Calculated properties

We ran AM05 on intermetallic SrAg₄ (space group I4/mmm, #139) and found that its density of states within about 0.2 eV of the Fermi level is 0.333 states/eV per atom.
When Al₃Ga₃B₂As₈ (space group R3m, #160) is calculated with HSE06 (remark: doubtful: it includes the strain energy of another functional's geometry), the formation energy is -0.28 eV per atom.
When W5Al (space group P4/mmm) is calculated with PBEsol, the bulk modulus is 265 GPa.
We ran HSE06 on the strontium magnesium iodide Sr₂MgI₆ (space group C2/m, #12) and found that its calculated band gap is 4.18 eV.
When intermetallic Mg₄AuCu₃ (space group P4/mmm, #123) is calculated with r²SCAN, the calculated band gap is 0.00 eV.
We ran PBEsol on intermetallic TiRhCu (space group C2/c, #15) and found that its volume is 13.6 Å³ per atom.
We ran r²SCAN on the strontium yttrium silver sulfide SrYAgS₃ (space group Cmcm, #63) and found that its hole mass (harmonic mean over directions) is 0.651 m_e.
We ran r²SCAN on ordered In₀.₅Al₀.₅N (space group R-3m, #166) (at p = 12 GPa) (remark: doubtful) and found that its mean lattice thermal conductivity at 300 K is 22.11 W/(m K), its lattice thermal conductivity along the c axis at 300 K is 22.23 W/(m K) and its mean lattice thermal conductivity at 300 K with a single isotope of each element is 22.15 W/(m K).
When the silver copper gallium oxide AgCuGa₂O₄ (space group P-6m2, #187) (at p = 1.5 GPa) is calculated with PBEsol+U, the volume is 11.3 Å³ per atom.
We ran PBEsol+DMFT on intermetallic Ta₂NbRe (space group Fm-3m, #225) and found that its calculated band gap is 0.00 eV.
When sinoite (disilicon dinitride oxide) ((100) in-plane biaxial strain of +1.6%) is calculated with PBEsol, the energy relative to the unstrained cell is 5.368 meV/atom and the mean in-plane stress, positive in tension is 4.496 GPa.
We ran optB88-vdW on the iron cobalt germanide Fe₂Co₃Ge (space group P-3m1, #164) and found that its calculated band gap is 0.00 eV.
We ran PBEsol on NbRb₃SeTe₃ (space group R3m, #160) (+2.4% (0001) biaxial strain, out-of-plane dimension fixed) and found that its lowest optical phonon at the zone centre (negative if imaginary) is 30.94 cm⁻¹.
When the silver arsenide Ag₃As₁₁ (space group Cm, #8) ((001) in-plane biaxial strain of -1%) is calculated with AM05, the calculated band gap is 0.32 eV.
When the titanium niobium gallium nitride Ti₃NbGa₂N₂ (space group P3m1, #156) is calculated with SevenNet-0 (machine-learned potential), the volume is 13.5 Å³ per atom.
We ran PBEsol on Rh3Cd (space group P63/mmc) and found that its formation energy is 0.10 eV per atom.
When ScNbO4 (space group C2/m) is calculated with PBEsol, the volume is 13.6 Å³ per atom.
We ran r2SCAN0 on the indium rhodium fluoride InRhF₆ (space group R-3, #148) and found that its calculated smallest direct gap is 5.359 eV.
We ran LAK on intermetallic TiAgZnCd (space group P4mm, #99) and found that its volume is 18.4 Å³ per atom.
We ran r2SCAN+SOC on the tin lead silicide SnPbSi (space group Imm2, #44) (lattice fixed to that of SnGeSi) and found that its calculated band gap is 0.00 eV.
We ran r²SCAN on the calcium tantalum oxide Ca₃Ta₂O₈ (space group C2/m, #12) and found that its density is 5.337 g/cm³.
When intermetallic MoAu₃ (space group P6₃/mmc, #194) is calculated with PET-OMat-S (machine-learned potential), the bulk modulus is 154 GPa.
We ran r2SCANh+SOC on Hg2MgSeTe2 (space group Imm2) (at 3 GPa) and found that its volume is 30.2 Å³ per atom.
We ran TM on the barium titanium nitride BaTi₂N₃ (space group Immm, #71) and found that its volume is 13.3 Å³ per atom.